Simulation summary

- antipolar orthorhombic (Pbca) ZrO2 doped with 6.25 cat.% Y, charge-compensated by oxygen vacancies on 1.56% of the O sites, film constrained in plane to the (001) net of the polar phase, biaxially strained by +2%, own lowest-energy orientation, alloy modeled by one Zr30Y2O63 SQS: PBEsol (remark: not checked against measurements) energy difference from the polar Pca2_1 film, E − E_film(Pca2_1) -15.6 meV per formula unit
- tetragonal (P42/nmc) ZrO2:Gd with Gd at a cation-site fraction of 6.25% and compensating V_O at an O-site fraction of 1.56%, film constrained in plane to the (111) net of the polar phase, biaxially strained by -2%, own lowest-energy orientation, alloy modeled by one Zr30Gd2O63 SQS: PBEsol (remark: the same calculation in r2SCAN+rVV10 missed its lab check; the polar phase is strongly distorted) energy difference from the polar Pca2_1 film, E − E_film(Pca2_1) -12.4 meV per formula unit
- HfO2 with the monoclinic P21/c structure, Mg acceptors on 3.12% of the cation sublattice, O-site vacancies (1.56%) providing charge compensation, film constrained in plane to the (001) net of the polar phase, biaxially strained by -1%, own lowest-energy orientation, alloy modeled by one Hf31MgO63 SQS: r2SCAN+rVV10 (remark: not checked against measurements) energy difference from the polar Pca2_1 film, E − E_film(Pca2_1) -35.7 meV per formula unit
- tetragonal (P42/nmc) ZrO2 with Ge on 6.25% of the cation sites, clamped to the polar phase's (001) plane at 0% biaxial strain, in its own lowest orientation, one quasi-random Zr30Ge2O64 cell: PBEsol (remark: the same calculation in r2SCAN+rVV10 missed its lab check) energy difference from the polar Pca2_1 film, E − E_film(Pca2_1) -6.1 meV per formula unit
- monoclinic ZrO2, space group P21/c, in-plane lattice fixed to the polar phase's (001) plane at -2% biaxial strain, most stable orientation of this phase: RPA@r2SCAN on r2SCAN+rVV10 geometries (remark: not checked against measurements) energy difference from the polar Pca2_1 film, E − E_film(Pca2_1) -27.8 meV per formula unit
- P42/nmc tetragonal Hf0.5Zr0.5O2 containing 6.25% germanium on the metal sites, film constrained in plane to the (001) net of the polar phase, biaxially strained by 0%, own lowest-energy orientation, alloy modeled by one Hf15Zr15Ge2O64 SQS: r2SCAN (remark: the same calculation in r2SCAN+rVV10 missed its lab check; the tetragonal cell is distorted, and is tetragonal only on average) energy difference from the polar Pca2_1 film, E − E_film(Pca2_1) 4.5 meV per formula unit
- antipolar orthorhombic (Pbca) HfO2 doped with 6.25 cat.% Al, charge-compensated by oxygen vacancies on 1.56% of the O sites, film constrained in plane to the (001) net of the polar phase, biaxially strained by 0%, own lowest-energy orientation, alloy modeled by one Hf30Al2O63 SQS: HSE06 on r2SCAN+rVV10 geometries (remark: not checked against measurements) energy difference from the polar Pca2_1 film, E − E_film(Pca2_1) 9.8 meV per formula unit
- antipolar orthorhombic (Pbca) HfO2 doped with 3.12 cat.% Sr, charge-compensated by oxygen vacancies on 1.56% of the O sites, film constrained in plane to the (001) net of the polar phase, biaxially strained by +3%, own lowest-energy orientation, alloy modeled by one Hf31SrO63 SQS: HSE06 on r2SCAN+rVV10 geometries (remark: not checked against measurements) energy difference from the polar Pca2_1 film, E − E_film(Pca2_1) -24.0 meV per formula unit
- t-phase Hf0.5Zr0.5O2 (space group P42/nmc), film constrained in plane to the (001) net of the polar phase, biaxially strained by -3%, own lowest-energy orientation, alloy modeled by one Hf16Zr16O64 SQS: PBEsol (remark: the same calculation in r2SCAN+rVV10 missed its lab check) energy difference from the polar Pca2_1 film, E − E_film(Pca2_1) 14.4 meV per formula unit
- La-doped polar orthorhombic Hf0.5Zr0.5O2 (Pca2₁) with La on 6.25% of cation sites and charge-compensating vacancies on 1.56% of O sites, film constrained in plane to the (001) net of the polar phase, biaxially strained by 0%, own lowest-energy orientation, alloy modeled by one Hf15Zr15La2O63 SQS: HSE06 on r2SCAN+rVV10 geometries (remark: not checked against measurements) energy difference from the polar Pca2_1 film, E − E_film(Pca2_1) 0.0 meV per formula unit
- ZrO2 with the monoclinic P21/c structure, Ba acceptors on 3.12% of the cation sublattice, O-site vacancies (1.56%) providing charge compensation, film constrained in plane to the (001) net of the polar phase, biaxially strained by -3%, own lowest-energy orientation, alloy modeled by one Zr31BaO63 SQS: LDA (remark: not checked against measurements) energy difference from the polar Pca2_1 film, E − E_film(Pca2_1) -12.8 meV per formula unit
- P42/nmc tetragonal HfO2 containing 6.25% silicon on the metal sites, film constrained in plane to the (001) net of the polar phase, biaxially strained by -1%, own lowest-energy orientation, alloy modeled by one Hf30Si2O64 SQS: PBEsol (remark: the same calculation in r2SCAN+rVV10 missed its lab check; the tetragonal cell is distorted, and is tetragonal only on average) energy difference from the polar Pca2_1 film, E − E_film(Pca2_1) -4.9 meV per formula unit
- t-phase HfO2 (space group P42/nmc), in-plane lattice fixed to the polar phase's (011) plane at -1% biaxial strain, most stable orientation of this phase: LDA (remark: the same calculation in r2SCAN+rVV10 missed its lab check; the tetragonal cell is distorted, and is tetragonal only on average) energy difference from the polar Pca2_1 film, E − E_film(Pca2_1) 57.6 meV per formula unit
- monoclinic (P21/c) HfO2 with Ba on 3.12% of the cation sites and compensating vacancies on 1.56% of the O sites, clamped to the polar phase's (111) plane at -2% biaxial strain, in its own lowest orientation, one quasi-random Hf31BaO63 cell: LDA (remark: not checked against measurements; the monoclinic phase is strongly distorted) energy difference from the polar Pca2_1 film, E − E_film(Pca2_1) 29.5 meV per formula unit
- Hf0.5Zr0.5O2 with the monoclinic P21/c structure, Sc acceptors on 6.25% of the cation sublattice, O-site vacancies (1.56%) providing charge compensation, film constrained in plane to the (111) net of the polar phase, biaxially strained by -1%, own lowest-energy orientation, alloy modeled by one Hf15Zr15Sc2O63 SQS: HSE06 on r2SCAN+rVV10 geometries (remark: not checked against measurements; the monoclinic phase is strongly distorted) energy difference from the polar Pca2_1 film, E − E_film(Pca2_1) -1.9 meV per formula unit
- antipolar orthorhombic (Pbca) Hf0.5Zr0.5O2 doped with 6.25 cat.% Ce, film constrained in plane to the (001) net of the polar phase, biaxially strained by -3%, own lowest-energy orientation, alloy modeled by one Hf15Zr15Ce2O64 SQS: r2SCAN+rVV10 (remark: not checked against measurements) energy difference from the polar Pca2_1 film, E − E_film(Pca2_1) -86.8 meV per formula unit